Computed values

compound	method	work of separation [J/m²]	shortest distance across [Å]	interface dipole [eV]
P42/mnm SnO2(110) on top of Pnma Ca3SiO(100)	r2SCAN+rVV10	2.11	2.26	3.54
P-4m2 AlInP2(112) [zincblende (110)] on top of Fd-3m La2Zr2O7(110)	r2SCAN+rVV10	0.998	1.78	1.78
I41/amd Mg2NF(101) on top of Pnma BaCO3(001)	r2SCAN+rVV10	0.868	2.01	1.38
P3121 BeF2(10-11) on top of F-43m BeTe(110)	r2SCAN+rVV10	0.407	1.61	-0.0208